We ran hybrid DFT (HSE06) on the B4 magnesium monosulfide (11-20) surface (slab thickness = 6.0 Å) and found that its surface energy γ is 0.61 J m-2. When the Pd3Au8 (001) surface in C2/m (slab thickness = 9.9 Å) is calculated with HISS (remark: doubtful: it includes the strain energy of another functional's geometry), the surface energy γ is 1.41 J m-2. We ran DFT-LDA on the (110) surface of MgHg2SSe2 in Cmc21 (12.6 Å film) (remark: doubtful: it includes the strain energy of another functional's geometry) and found that its surface energy γ is 0.42 J m-2. We ran r²SCAN+rVV10+SOC on the Sc6RuP2 (10-10) surface in P-62m (slab thickness = 12.4 Å) and found that its surface energy γ is 1.12 J m-2. When the (010) surface of Cu2O3 in Fdd2 (8.9 Å film) is calculated with DFT (r2SCAN), the surface energy γ is 1.37 J m-2. We ran DFT (PBEsol) on the IrPd5 (11-20) surface in P-6m2 (slab thickness = 4.1 Å) and found that its surface energy γ is 2.13 J m-2. We ran BEEF-vdW on the Hf3ZrRh2 (110) surface in P4/mmm (slab thickness = 6.9 Å) (remark: doubtful: it includes the strain energy of another functional's geometry) and found that its surface energy γ is 1.76 J m-2. When the PtAu2 (11-20) surface in P-3m1 (slab thickness = 5.7 Å) is calculated with vdW-DF2 (remark: doubtful: it includes the strain energy of another functional's geometry), the surface energy γ is 1.07 J m-2.